Computed values

| crystal | symmetry | theory | remark | result |
|---|---|---|---|---|
| Nb2Ta4C5N | Cm | HISS | - | density of states within about 0.4 eV of the Fermi level 0.491 states/eV per atom; energy of mixing from Ta2NbN3 and Ta2NbC3 in the Amm2 structure 0.819 meV/atom |
| BiRuNb | F-43m | r²SCAN | without LO-TO splitting | top optical phonon 209 cm⁻¹ |
| Al2Cs2SeS3 | Pm | r²SCAN | - | volume 36 Å³ per atom |
| AuMgCsTe2 | Cmme | r²SCAN+SOC | - | volume 36 Å³ per atom |
| CsLiBr2 | P4/mmm | HSE06@PBE | - | theoretical band gap 4.2 eV |
| MoTiSTe3 | Cm | r²SCAN+rVV10 | - | lattice constant a 6.134 Å; lattice constant b 3.543 Å; lattice constant c 13.62 Å; density 6.267 g/cm³; mean distance to the nearest neighbour 2.635 Å; mean distance from Mo to its 6 nearest neighbours 2.721 Å |
| rhombohedral KNbO3 | R3m | TASK | - | theoretical smallest direct gap 4.095 eV |
| HgCd2SSe2 | P3m1 | N12 | without LO-TO splitting | top optical phonon 243 cm⁻¹ |